Formula  Space group  Case  Method  Remark  Result
hexagonal Ti₉Ga₄B₁₂  P6̄m2, no. 187  -  DFT (r2SCAN)  -  net magnetization 0.0 μ_B/atom
orthorhombic BaPoO₃  Pnma, no. 62  -  DFT (r2SCAN)  -  formation energy -2.0 eV/atom
trigonal Mg₂Sc₂Sn₂O₉  P3̄, no. 147  -  hybrid DFT (HSE06)  -  V/N 11 Å3/atom
rhombohedral NaZnSnPS  R3m, no. 160  (101̄4) surface plane  r²SCAN+rVV10  may be polar  surface formation energy 0.7 J m-2
tetragonal NaLaTi₂Bi₂O₂  P4/nmm, no. 129  -  r²SCAN+rVV10  -  V/N 20 Å3/atom
TcIr3  Pm-3m  -  DFT (r2SCAN)  -  V/N 14 Å3/atom
orthorhombic CaCu₂  Imma, no. 74  -  DFT (r2SCAN)  -  formation energy -0.1 eV/atom
MgBeF4  Cmcm  (112) surface  r²SCAN+rVV10  -  ionization energy 9.5 eV
triclinic La₃₁YCTe₂₃  P1, no. 1  -  r²SCAN+rVV10  -  ρ 7.01 g/cc; ΔE vs. competing phases 65 meV per atom; cohesive energy 5.05 eV/atom; density of states at the Fermi level 0.42 per eV per atom
triclinic Li₄Ge(C₆H₄O₂N)(C₆H₄O₃N)₃·4H₂O  P1, no. 1  -  r²SCAN+D4  -  formation energy -0.5 eV/atom
tetragonal ScMo₃  P4/nmm, no. 129  (001) surface plane  DFT (PBEsol)  -  surface formation energy 0.9 J m-2
hexagonal YNb₄S₈  P6₃/mmc, no. 194  -  DFT (r2SCAN)  -  ρ 4.43 g/cc; ΔE vs. competing phases -14 meV per atom; cohesive energy 5.67 eV/atom; density of states at the Fermi level 0.31 per eV per atom